First-principles data

BaCu(PO$_4$)F [P2$_1$2$_1$2$_1$, #19] | DFT-r2SCAN | isochoric specific heat at 298 K: 0.464 J/(g K)